First-principles data

DFT-r2SCAN gives monoclinic aluminium niobate in C2/m a dimensionless Fröhlich hole–LO-phonon coupling strength of 4.3 and a Frohlich parameter (electron) of 3.1.
r2SCAN+U+rVV10 and HSE06 predicts that W2OF8 in P1 (remark: signs depend on the cell's orientation) has a piezoelectric charge coefficient d21 of 1.5 pC/N, a piezoelectric charge coefficient d22 of -1.6 pC/N, a piezoelectric charge coefficient d23 of 0.6 pC/N, a piezoelectric charge coefficient d24 of -1.7 pC/N, a piezoelectric charge coefficient d25 of -1.0 pC/N and a piezoelectric charge coefficient d26 of -1.8 pC/N.
r2SCAN with spin–orbit coupling gives Ba5In4Te4S7 in Imm2 a S (undoped, τ ∝ 1/DOS, 900 K) of -808 μV K⁻¹.
DFT-r2SCAN gives chalcopyrite GaAlAs2 a Ga RMS displacement per axis at 0 K of 0.043 Å, an Al RMS displacement per axis at 0 K of 0.051 Å and an As RMS displacement per axis at 0 K of 0.040 Å.
DFT-r2SCAN gives Cu2TeS3 in Cc (remark: signs depend on the cell's orientation) a d11 (SHG) of 179 pm/V, a d12 (SHG) of -69.9 pm/V, a d32 (SHG) of -46.3 pm/V, a d31 (SHG) of 38.3 pm/V, a d13 (SHG) of 36.9 pm/V and a d33 (SHG) of -0.99 pm/V.
HSE06 with spin–orbit coupling gives holes in AgVF6 in C2/m a thermoelectric power (TEP) at 300 K with doping of 1e+18 per cubic centimetre of 688 μV K⁻¹, a thermoelectric power (TEP) at 300 K with doping of 1e+19 per cubic centimetre of 490 μV K⁻¹, a thermoelectric power (TEP) at 300 K with doping of 1e+20 per cubic centimetre of 296 μV K⁻¹ and a thermoelectric power (TEP) at 300 K with doping of 1e+21 per cubic centimetre of 130 μV K⁻¹.
r2SCAN+rVV10 gives Ba5TeS4 in C2/m (at 600 K) a single-grain lattice thermal conductivity κl (a axis, 100 nm grain) of 1.1 W m-1 K-1, a lattice thermal conductivity along the b axis within a single 100 nm grain of 1.2 W m-1 K-1 and a c-axis κph within one 100 nm crystallite of 1.1 W m-1 K-1.
r2SCAN+U and HSE06 gives CaV4O10 in Pmm2 (remark: signs depend on the cell's orientation) a piezoelectric charge coefficient d15 of 1.7 pC/N, a piezoelectric charge coefficient d24 of -7.7 pC/N, a piezoelectric charge coefficient d31 of 0.6 pC/N, a piezoelectric charge coefficient d32 of -1.1 pC/N and a piezoelectric charge coefficient d33 of 3.0 pC/N.